First-principles data

Compound; Symmetry; System; Functional; Remark; Result
monoclinic As1 Ga1 In2 Sb2; No. 8; -; DFT (PBE); -; "cell length a 14.84 Å; b-axis lattice constant 4.486 Å; cell length c 6.351 Å; mass per unit volume 5.361 g/cc; average nearest-neighbor distance 2.632 Å; lattice angle β of the conventional cell 115.1 °"
vanadium(IV) oxide; -; (001) film, thickness of about 7 Å, with substitution of the outermost V by Ti; DFT-LDA; -; "average DOS within approximately ±0.2 eV of the Fermi level 0.483 states/eV per atom; spin polarization near E_F 48.45 %; maximum local spin moment 0.869 μ_B"
monoclinic Mo1 W1; No. 12; neutral W-on-Mo antisite defect (next to 4 Mo and 4 W), supercell size: 24 atoms; DFT (PBEsol); -; average DOS within approximately ±0.4 eV of the Fermi level 0.557 states/eV per atom
ScAlN2; P-4m2; -; r²SCANh; doubtful: it includes the strain energy of another functional's geometry; mixing enthalpy with respect to F-43m AlN and F-43m ScN 115.8 meV/atom